* tetragonal AuK$_2$Cl$_4$ (#123): optB88-vdW second-order elastic constant C$_{44}$ 8.91 GPa, maximum phonon frequency at Γ (simulation cell) 263.3 cm^-1, Poisson's ratio from the Hill-averaged bulk and shear moduli 0.262, longitudinal acoustic velocity (polycrystalline average) 2.934 km s⁻¹, shear sound speed (polycrystalline) 1.667 km s⁻¹, θ$_D$ from the mean sound velocity 180.1 K
* rhombohedral NbSe$_2$H (#160): SOGGA CBM effective mass 0.57 m₀
* MgSnBr6 (R-3), +1.5% biaxial strain in the (0001) plane: DFT (r2SCAN) calculated minimum direct band gap 1.594 eV
* IrB2 (Pmmn): PET-MAD-S 1.6 (machine-learned potential) (remark: without LO-TO splitting) highest optical phonon frequency at Γ 784 cm^-1
* cubic AlRb$_3$H$_6$ (#225): TASK CBM effective mass 0.51 m₀
* orthorhombic Ag$_3$AuLa$_2$ (#25): DFT-PBEsol θ$_D$ from the mean sound velocity 171.9 K
* CuPt-ordered AlGaAs$_2$: DFT-PBEsol lowest Γ-point phonon frequency excluding acoustic modes (imaginary reported as negative) 63.08 cm^-1, directionally averaged lattice thermal conductivity κ$_L$ at 300 K 34.88 W/m·K, phonon thermal conductivity κ$_{ph}$ in the plane normal to c at 300 K 36.26 W/m·K, phonon thermal conductivity along the c-axis at 300 K 32.11 W/m·K, Tr(κ$_L$)/3 at 300 K with zero isotopic mass variance 35.33 W/m·K [experimental value: Al0.5Ga0.5As (alloy, F-43m): thermal conductivity 11 W/(m K) (alloy)]
* monoclinic CdRuBa$_2$O$_6$ (#12): hybrid DFT (HSE06) (remark: doubtful: the cell isn't fully relaxed) total magnetic moment per atom 0.20 μB/atom